DFT results

| compound | symmetry | method | lowest photon energy with direct absorption coefficient α_dir ≥ 1 μm⁻¹ [eV] | calculated excess of the optical onset over the energy gap [eV] | lowest photon energy with direct absorption coefficient α_dir ≥ 10 μm⁻¹ [eV] | direct-transition absorption coefficient α(589 nm) [per μm] | theoretical maximum power conversion efficiency of a 0.5 μm thick solar cell from direct absorption [%] |
|---|---|---|---|---|---|---|---|
| FrMgCoF6 | Imma, orthorhombic | r2SCAN+U shifted to the HSE06 gap | 4.18 | 0.03 | 4.49 | 0.00 | 0.0 |
| Rb4CdV5O15Cl | P4 | r2SCAN shifted to the HSE06 gap | 3.63 | 0.03 | 4.04 | 0.00 | 0.7 |
| TlSrSCl | R3m | r2SCAN+rVV10 shifted to the HSE06 gap | 3.74 | 0.20 | 4.11 | 0.00 | 0.6 |
| Tutton salt K2Cu(SO4)2·6H2O | - | r2SCAN shifted to the HSE06 gap | 5.87 | 1.35 | 9.88 | 0.00 | 0.0 |
| CsRb2GeF7 | P4/mbm, tetragonal | r2SCAN shifted to the HSE06 gap | 9.24 | 2.49 | 9.42 | 0.00 | 0.0 |
| Ni(AsF6)2 | P-1 | r2SCAN+U+rVV10 shifted to the HSE06 gap | 6.69 | 0.41 | 7.49 | 0.00 | 0.0 |
| C11H7ClFN3O | Cc, monoclinic | r2SCAN+rVV10 shifted to the HSE06 gap | 3.31 | 0.01 | 3.41 | 0.00 | 2.0 |
| Ag2PbMgCl6 | R3, rhombohedral | r2SCAN+rVV10 shifted to the HSE06 gap | 4.62 | 0.21 | 5.10 | 0.00 | 0.0 |
| AgCuF3 | P-1, triclinic | r2SCAN shifted to the HSE06 gap | 3.78 | 0.00 | 3.78 | 0.00 | 0.3 |
| Bi3InTa4O16 | P1, triclinic | r2SCAN shifted to the HSE06 gap | 4.33 | 0.16 | 4.78 | 0.00 | 0.0 |
| C9H10O4 | P-1, triclinic | r2SCAN+rVV10 shifted to the HSE06 gap | 4.16 | 0.01 | 4.21 | 0.00 | 0.0 |
| FeF2 | C2/m, monoclinic | r2SCAN+U shifted to the HSE06 gap | 4.75 | 1.24 | 7.32 | 0.00 | 0.0 |
| lautarite Ca(IO3)2 | P21/c, monoclinic | r2SCAN shifted to the HSE06 gap | 5.29 | 0.20 | 5.54 | 0.00 | 0.0 |
| Cs2Ac2Ti3O10 | I4/mmm, tetragonal | r2SCAN shifted to the HSE06 gap | 4.12 | 0.70 | 4.65 | 0.00 | 0.2 |
| Zn2(TeO3)Cl2 | Pccn, orthorhombic | r2SCAN+rVV10 shifted to the HSE06 gap | 5.11 | 0.06 | 5.32 | 0.00 | 0.0 |
| Rb2LiLa(BO3)2 | P21/c, monoclinic | r2SCAN shifted to the HSE06 gap | 6.49 | 0.67 | 6.93 | 0.00 | 0.0 |
| Cs2MgVCl6 | P-3m1, trigonal | r2SCAN+U+rVV10 shifted to the HSE06 gap | 5.43 | 0.85 | 7.05 | 0.00 | 0.0 |
| K3Ce2YSe6 | C2/m | r2SCAN+rVV10 shifted to the HSE06 gap | 3.21 | 0.27 | 5.13 | 0.00 | 1.7 |
| Cs2MgSiS4 | Fddd | r2SCAN+rVV10 shifted to the HSE06 gap | 4.88 | 0.56 | 5.26 | 0.00 | 0.0 |
| C10H17Cl4N3V | P-1, triclinic | r2SCAN+rVV10 shifted to the HSE06 gap | 4.44 | 0.91 | 4.48 | 0.00 | 0.0 |
| K3LiMo2O8 | P-3m1, trigonal | r2SCAN shifted to the HSE06 gap | 6.01 | 0.06 | 6.11 | 0.00 | 0.0 |
| EuZrF7 | P21, monoclinic | r2SCAN shifted to the HSE06 gap | 5.12 | 0.01 | 11.10 | 0.00 | 0.0 |
| Na2TlCeI6 | R3, rhombohedral | r2SCAN+U shifted to the HSE06 gap | 4.10 | 0.26 | 5.33 | 0.00 | 0.0 |
| MgBe2S3 | Cc, monoclinic | r2SCAN shifted to the HSE06 gap | 5.18 | 1.07 | 5.93 | 0.00 | 0.0 |